First-principles data

[DFT-r2SCAN] Al6CuNi4Pt (P4mm, tetragonal), neutral missing aluminum atom (next to 6 Al, 2 Cu and 6 Ni), 24-atom supercell (remark: doubtful: the result may have an error that comes from the set-up or the analysis): average outward breathing displacement of the defect's nearest neighbours = -0.033 Å
[DFT-r2SCAN] Al6CaCu6 (C2/m, monoclinic), neutral missing aluminum atom (site 3 of 3), 26-atom supercell: average outward breathing displacement of the defect's nearest neighbours = -0.029 Å, largest atomic shift in the host crystal = 0.182 Å
[r2SCAN+rVV10] MoTe8Ti2W (P-6m2, hexagonal), neutral missing molybdenum atom, 48-atom supercell: average outward breathing displacement of the defect's nearest neighbours = -0.020 Å, largest atomic shift in the host crystal = 0.046 Å
[DFT-r2SCAN] BaRuRhP2 (I-4m2), neutral Ru vacancy, 25-atom cell: average outward breathing displacement of the defect's nearest neighbours = -0.065 Å, largest atomic shift in the host crystal = 0.087 Å
[DFT-r2SCAN] CaIrPtSi2 (P4/nmm, tetragonal), neutral missing calcium atom, 30-atom supercell: average outward breathing displacement of the defect's nearest neighbours = -0.015 Å, largest atomic shift in the host crystal = 0.030 Å
[DFT-PBEsol] CuV3 (Pm-3n, cubic), neutral missing copper atom, 32-atom supercell: average outward breathing displacement of the defect's nearest neighbours = -0.038 Å, largest atomic shift in the host crystal = 0.038 Å
[DFT-r2SCAN] PbSSe2Sn2 (I4/mmm, tetragonal), neutral missing sulfur atom, 30-atom supercell: average outward breathing displacement of the defect's nearest neighbours = -0.059 Å, largest atomic shift in the host crystal = 0.068 Å
[DFT-PBEsol] TiNi7 (P-6m2), neutral Ni vacancy (site 1 of 3), 24-atom cell: average outward breathing displacement of the defect's nearest neighbours = -0.018 Å, largest atomic shift in the host crystal = 0.027 Å
[DFT-r2SCAN] GeSi7Ti6Zr2 (Cm, monoclinic), neutral missing silicon atom (site 1 of 5), 32-atom supercell: average outward breathing displacement of the defect's nearest neighbours = -0.002 Å, largest atomic shift in the host crystal = 0.146 Å
[DFT-r2SCAN] As5Ga2In4Sb (P2, monoclinic), neutral missing gallium atom, 24-atom supercell: average outward breathing displacement of the defect's nearest neighbours = -0.114 Å, largest atomic shift in the host crystal = 0.160 Å
[DFT-PBEsol] Al5Co4Fe (P4/mmm, tetragonal), neutral missing iron atom, 40-atom supercell: average outward breathing displacement of the defect's nearest neighbours = -0.020 Å, largest atomic shift in the host crystal = 0.034 Å
[DFT-r2SCAN] Cd2SeTe3Zn2 (Pm, monoclinic), neutral missing cadmium atom (next to 2 Se and 2 Te), 32-atom supercell: average outward breathing displacement of the defect's nearest neighbours = -0.190 Å, largest atomic shift in the host crystal = 0.274 Å
[DFT-r2SCAN] CdNa2O4Sn (P2/m, monoclinic), neutral missing oxygen atom (next to 1 Cd, 3 Na and 2 Sn), 32-atom supercell: average outward breathing displacement of the defect's nearest neighbours = 0.033 Å, largest atomic shift in the host crystal = 0.141 Å
[DFT-r2SCAN] Al4As4B3P3 (R3m, rhombohedral), neutral missing phosphorus atom (site 1 of 3), 56-atom supercell: average outward breathing displacement of the defect's nearest neighbours = -0.272 Å, largest atomic shift in the host crystal = 0.417 Å
[DFT-r2SCAN] BaCa3Pd8 (P3m1, trigonal), neutral calcium-on-palladium antisite (site 1 of 4), 36-atom supercell: average outward breathing displacement of the defect's nearest neighbours = 0.031 Å, largest atomic shift in the host crystal = 0.151 Å
[DFT-r2SCAN] CdHgSeTe (R3m), neutral Hg-on-Cd antisite, 28-atom cell: average outward breathing displacement of the defect's nearest neighbours = 0.010 Å, largest atomic shift in the host crystal = 0.017 Å
[DFT-r2SCAN] Ba2GeO2Te2 (P21/m, monoclinic), neutral missing germanium atom, 28-atom supercell: average outward breathing displacement of the defect's nearest neighbours = 0.302 Å, largest atomic shift in the host crystal = 0.862 Å
[DFT-r2SCAN] RbTlO (C2/m), neutral Rb vacancy, 36-atom cell: average outward breathing displacement of the defect's nearest neighbours = 0.181 Å, largest atomic shift in the host crystal = 0.206 Å
[DFT-r2SCAN] BaO24Sr7Ti8 (Pm-3m, cubic), neutral missing oxygen atom (site 1 of 2), 40-atom supercell: average outward breathing displacement of the defect's nearest neighbours = 0.077 Å, largest atomic shift in the host crystal = 0.195 Å
[DFT-r2SCAN] MgZn6S6Se (R3m), neutral Zn vacancy (site 6 of 6), 42-atom cell: average outward breathing displacement of the defect's nearest neighbours = 0.021 Å, largest atomic shift in the host crystal = 0.106 Å
[DFT-r2SCAN] BaGa2Pt2 (P4/nmm, tetragonal), neutral missing barium atom, 30-atom supercell: average outward breathing displacement of the defect's nearest neighbours = -0.058 Å, largest atomic shift in the host crystal = 0.138 Å
[DFT-r2SCAN] Hf3PdSb2Zr3 (P31m, trigonal), neutral palladium-on-antimony antisite, 27-atom supercell: average outward breathing displacement of the defect's nearest neighbours = -0.046 Å, largest atomic shift in the host crystal = 0.061 Å
[DFT-r2SCAN] Ca2Au3InAl4 (P-4m2), neutral In-on-Au antisite (4-fold site), 30-atom cell: average outward breathing displacement of the defect's nearest neighbours = 0.160 Å, largest atomic shift in the host crystal = 0.169 Å
[DFT-HSE06] B6ClK3O10 (R3m, rhombohedral), neutral missing oxygen atom (site 1 of 3), 60-atom supercell: average outward breathing displacement of the defect's nearest neighbours = -0.039 Å, largest atomic shift in the host crystal = 0.052 Å
[DFT-r2SCAN] MgS2Se2Zn3 (R3m, rhombohedral), neutral missing sulfur atom (next to 1 Mg and 3 Zn), 32-atom supercell: average outward breathing displacement of the defect's nearest neighbours = -0.186 Å, largest atomic shift in the host crystal = 0.970 Å
[DFT-r2SCAN] Bi2CsMg2Rb (P4mm, tetragonal), neutral missing bismuth atom (site 1 of 2), 24-atom supercell: average outward breathing displacement of the defect's nearest neighbours = -0.098 Å, largest atomic shift in the host crystal = 0.099 Å
[DFT-r2SCAN] Ga2In3N8Y3 (Pm, monoclinic), neutral yttrium-on-indium antisite (site 1 of 3), 32-atom supercell: average outward breathing displacement of the defect's nearest neighbours = 0.055 Å, largest atomic shift in the host crystal = 0.117 Å
[DFT-r2SCAN] CaIn2Bi (P4/mmm), neutral Ca vacancy, 32-atom cell: average outward breathing displacement of the defect's nearest neighbours = -0.125 Å, largest atomic shift in the host crystal = 0.149 Å
[DFT-HSE06] Ga8PAs4Sb3 (Cm), neutral Sb-on-As antisite (site 2 of 4), 32-atom cell: average outward breathing displacement of the defect's nearest neighbours = 0.112 Å, largest atomic shift in the host crystal = 0.145 Å
[r2SCAN+rVV10] Cr2NbSe6 (C2/m, monoclinic), neutral missing chromium atom, 27-atom supercell: average outward breathing displacement of the defect's nearest neighbours = -0.197 Å, largest atomic shift in the host crystal = 1.579 Å
[DFT-r2SCAN] Ge8SiSn7 (P1, triclinic), neutral silicon-on-germanium antisite (site 1 of 8), 32-atom supercell: average outward breathing displacement of the defect's nearest neighbours = -0.035 Å, largest atomic shift in the host crystal = 0.037 Å
[DFT-r2SCAN] Al6Sc2Zr (P6/mmm, hexagonal), neutral missing zirconium atom, 54-atom supercell: average outward breathing displacement of the defect's nearest neighbours = -0.087 Å, largest atomic shift in the host crystal = 0.137 Å